DFT results

crystal  symmetry  system  theory  remark  result
CuIn6Sb2 (10-10)  #189  d_slab = 13.6 Å  DFT-r2SCAN  -  electronic density of states near the Fermi level (within about 0.2 eV) 0.451 states/eV per atom
Ti3MoC3 (001)  #63  d_slab = 6.4 Å  DFT-r2SCAN  -  electronic density of states near the Fermi level (within about 0.2 eV) 0.358 states/eV per atom
Ta2MoN3  #187  -  SCAN+rVV10  -  electronic density of states near the Fermi level (within about 0.2 eV) 0.376 states/eV per atom
ordered ZrSb0.5P0.5 (11-20)  #194  d_slab = 9.5 Å  DFT-r2SCAN  -  electronic density of states near the Fermi level (within about 0.2 eV) 0.421 states/eV per atom
SrPtCuAs2 (100)  #129  d_slab = 4.3 Å  N12  doubtful  electronic density of states near the Fermi level (within about 0.2 eV) 0.386 states/eV per atom
ZrPd2Cu (100)  #59  d_slab = 6.8 Å  r²SCAN+SOC  -  electronic density of states near the Fermi level (within about 0.2 eV) 0.314 states/eV per atom
YCu2Ga2 (100)  #129  d_slab = 8.1 Å  DFT (LDA)  doubtful  electronic density of states near the Fermi level (within about 0.2 eV) 0.485 states/eV per atom
Ir2ZnGa (110)  #123  d_slab = 8.5 Å  HISS  -  electronic density of states near the Fermi level (within about 0.2 eV) 0.298 states/eV per atom
TiMnFeAl  #216  -  DFT-r2SCAN  doubtful  electronic density of states near the Fermi level (within about 0.2 eV) 0.598 states/eV per atom; mean carrier speed at the Fermi energy 3.439 10⁵ m/s; spin polarization ratio near the Fermi energy -9.23 %; largest atomic spin magnetic moment 3.041 μ_B
TaW3 (010)  #71  d_slab = 9.0 Å  WC  -  electronic density of states near the Fermi level (within about 0.2 eV) 0.678 states/eV per atom
RuRh2Ga3  #123  -  rev-vdW-DF2  -  electronic density of states near the Fermi level (within about 0.2 eV) 0.297 states/eV per atom
AgCu7 (110)  #123  d_slab = 5.5 Å  r²SCAN+D3(BJ)  doubtful  electronic density of states near the Fermi level (within about 0.2 eV) 0.301 states/eV per atom